DFT results

formula	space group	system	functional	remark	result	expt.
Cu2HgSnS4	I-42m	+2% uniaxial strain along [110], other dimensions held	DFT (PBEsol)	-	elastic strain energy 3.014 meV per atom; stress along the uniaxial loading direction (positive for tension) 2.292 GPa	-
LiAgAl2Te4	I-42m	-	r2SCAN+rVV10	-	mean atomic volume 29.7 Å³ per atom	-
AsAu	No. 11	on the lattice of AuSb	PET-OMat-S (machine-learned potential)	without LO-TO splitting	highest Γ-point phonon frequency 156 cm^-1	-
α-tetraphosphorus pentasulfide	-	-	r2SCAN+D3(BJ)	-	heat of formation -0.26 eV/atom	formation enthalpy -72.8 kcal/mol (298 K)
Bi3Br2ISr6	No. 12	+4.5% biaxial strain in the (001) plane	MACE-MPA-0 (machine-learned potential)	without LO-TO splitting	highest Γ-point phonon frequency 112 cm^-1	-
Ga7P5Sb2	R3m	-	r2SCAN meta-GGA	-	heat of formation -0.37 eV/atom	-
CGeO6Sn	No. 149	-	HSE06 hybrid DFT	without LO-TO splitting	highest Γ-point phonon frequency 862 cm^-1	-
B2MoTa	No. 38	-	PBEsol+DMFT	-	largest screened d-shell local moment in the paramagnetic phase 0.090 Bohr magnetons; instantaneous d-shell moment (maximum over sites) 1.705 Bohr magnetons; quasiparticle mass enhancement 1/Z 1.044	-
AlCo2Ga5Ti4	No. 107	-	DFT (PBEsol)	-	mean atomic volume 13.9 Å³ per atom	-
Pb3SSe2	No. 12	-	PET-OMat-S (machine-learned potential)	-	mean atomic volume 29.0 Å³ per atom	-
GeSn	No. 156	+1.5% biaxial strain in the (11-20) plane, other dimensions held	revTPSS	-	elastic strain energy 4.944 meV per atom; mean in-plane stress (negative in compression) 1.781 GPa	-
HfO3Zn	No. 161	-	mTASK	doubtful	orientationally averaged effective hole mass (harmonic average) 3.125 mₑ	-
B4In2P3Sb3	No. 156	-	PET-OMAD-S (machine-learned potential)	-	K_0 87 GPa	-
As4Hg2SiSn	No. 82	-	DFT (PBEsol)	-	G_H 26.79 GPa; Young's modulus E in the Hill approximation 70.02 GPa; stiffness matrix element C11 85.26 GPa; stiffness matrix element C12 47.88 GPa; stiffness matrix element C13 49.54 GPa; stiffness matrix element C33 80.10 GPa	-
CrTi2V3	No. 166	-	MACE-MPA-0 (machine-learned potential)	doubtful: it relaxed to a cell whose proportions differ from the given one's by over 8%	G_H 56.75 GPa; Young's modulus E in the Hill approximation 151.1 GPa; stiffness matrix element C11 211.8 GPa; stiffness matrix element C12 100.3 GPa; stiffness matrix element C13 120.9 GPa; stiffness matrix element C33 247.4 GPa	-
Al2La6O	No. 225	-0.75% uniaxial strain along [110]	MACE-MPA-0 (machine-learned potential)	-	mean atomic volume 28.2 Å³ per atom	-